Simulation summary

Formula & Space group & Method & Maximum figure of merit zT under electron doping at room temperature based on the computed lattice thermal conductivity \\
\hline
ZnInGaTe4 & I-4 & derived from AMSET without the carriers' screening of phonons (r²SCAN's bands fitted to HSE06's, with spin-orbit coupling), and from the phonons' Boltzmann equation (r²SCAN+rVV10) & 0.102 \\
Cd4ZnTe5 & R3m & derived from AMSET without the carriers' screening of phonons (r²SCAN's bands fitted to HSE06's, with spin-orbit coupling), and from the phonons' Boltzmann equation (r²SCAN+rVV10) & 0.026 \\
Sr4SeS3 & C2/m, No. 12 & derived from AMSET without the carriers' screening of phonons (r²SCAN's bands fitted to HSE06's, with spin-orbit coupling), and from the phonons' Boltzmann equation (r²SCAN+rVV10) & 0.018 \\
Cd2SeS & P3m1, No. 156 & derived from AMSET without the carriers' screening of phonons (r²SCAN's bands fitted to HSE06's, with spin-orbit coupling), and from the phonons' Boltzmann equation (r²SCAN+rVV10) & 0.011 \\
Ag2ZnSiS4 & I-4 & derived from AMSET without the carriers' screening of phonons (r²SCAN's bands fitted to HSE06's, with spin-orbit coupling), and from the phonons' Boltzmann equation (r²SCAN+rVV10) & 0.111 \\
OsSbTe & P21/c & derived from AMSET without the carriers' screening of phonons (r²SCAN's bands fitted to HSE06's, with spin-orbit coupling), and from the phonons' Boltzmann equation (r²SCAN+rVV10) & 0.0233 \\